{"formula": "O6SnSr2Ti", "sg": "P4mm, no. 99", "case": "+2.25% biaxial strain in the (001) plane", "xc": "GGA-PBE", "remark": "doubtful", "hole eff. mass (directional harmonic avg.) [m0]": 1.125}
{"formula": "ordered Zr0.75Ti0.25O2", "sg": "Pmm2, no. 25", "xc": "revPBE", "hole eff. mass (directional harmonic avg.) [m0]": 1.615}
{"formula": "PbZnSSe", "sg": "R3m", "xc": "WC", "hole eff. mass (directional harmonic avg.) [m0]": 0.448}
{"formula": "AlB3N4", "sg": "Imm2, no. 44", "case": "at 6 GPa", "xc": "GFN1-xTB (tight binding)", "remark": "doubtful: the gap is so narrow that the bands may be inverted", "hole eff. mass (directional harmonic avg.) [m0]": 1.292}
{"formula": "ordered CdS0.2Se0.8", "sg": "I-4m2, no. 119", "xc": "WC", "hole eff. mass (directional harmonic avg.) [m0]": 0.173}
{"formula": "CaHf2O6Pb", "sg": "P4/mmm, no. 123", "xc": "GGA-PBEsol", "remark": "doubtful", "hole eff. mass (directional harmonic avg.) [m0]": 1.936}
{"formula": "O6Pb2SnZr", "sg": "Fm-3m, no. 225", "xc": "GGA-PBEsol", "remark": "doubtful", "hole eff. mass (directional harmonic avg.) [m0]": 0.770}
{"formula": "Ba2O9PbTi3", "sg": "P4/mmm, no. 123", "case": "at 5 GPa", "xc": "GGA-PBE", "remark": "doubtful", "hole eff. mass (directional harmonic avg.) [m0]": 1.516}